First-principles data

Compound & Method & Remark & Barrier to cross the sheet from its most stable binding site [eV] \\
\hline
one W atom on a free-standing 1H-WSe$_{2}$ sheet with an O impurity on one Se site of the upper surface & r2SCAN+rVV10 & not checked against measurements; the top is a crossing of two electronic states; assumes that the spin changes freely; a lower state that displaces an atom of the sheet isn't counted & 2.47 \\
single Ti atom on freestanding pristine monolayer InSe & rev-vdW-DF2 on r2SCAN+rVV10 geometries & not checked against measurements; the highest hop lies on one face, not in the crossing; assumes that the spin changes freely; a lower state that displaces an atom of the sheet isn't counted & 1.01 \\
Al adatom on free-standing single-layer 1H-MoS$_{2}$ with a 21.8° tilt boundary of 5- and 7-fold rings containing Mo-Mo bonds & rev-vdW-DF2 on r2SCAN+rVV10 geometries & not checked against measurements; the top is a crossing of two electronic states; assumes that the spin changes freely; leaving the opening costs more & 0.32 \\
one Rh atom on free-standing monolayer 1H-WS2 with one W vacancy & RPBE on r2SCAN+rVV10 geometries & not checked against measurements; leaving the opening costs more & 3.45 \\